DFT results

## tetragonal KLiSe (space group No. 129)
DFT (r2SCAN) results
effective mass of electrons: 0.30 m_e

## monoclinic AsS2 (space group No. 12), +2% strain along [010], no Poisson relaxation
HSE06+D3 results
effective mass of electrons: 0.55 m_e

## C2As2F12N2Te4 (space group P21/c)
HSE06+D3 results
remark: doubtful
effective mass of electrons: 3.64 m_e

## trigonal strontium metatantalate (space group No. 162), +2.4% biaxial strain parallel to (10-10)
DFT-PBEsol results
remark: doubtful
effective mass of electrons: 1.42 m_e

## hexagonal cadmium cyanamide (space group No. 194)
DFT (LDA) results
effective mass of electrons: 0.49 m_e

## double perovskite strontium nickel tungstate (space group No. 87), uniaxially strained by +1% along [001]
vdW-DF-cx results
remark: doubtful
effective mass of electrons: 0.70 m_e

## pyrite-type GeN2, uniaxially strained by -3% along [111]
PBEsol+D3(BJ) results
effective mass of electrons: 0.44 m_e

## monoclinic benzene (C6H6) (space group P21/c), +3% biaxial strain in the (001) plane
rVV10 results
effective mass of electrons: 1.39 m_e

## triclinic C15H10Se2 (space group No. 2)
r2SCAN-L results
effective mass of electrons: 3.76 m_e

## C5H6IN3O2 (space group P212121)
HSE06+D3(BJ) results
effective mass of electrons: 4.77 m_e

## triclinic C12H10Cl2ZnN2O4 (space group No. 2), uniaxially strained by +3% along [100]
rVV10 results
remark: doubtful
effective mass of electrons: 3.39 m_e

## C10H6Te2 (space group P-1), at 0.5 GPa
PBEsol+D3(BJ) results
effective mass of electrons: 1.68 m_e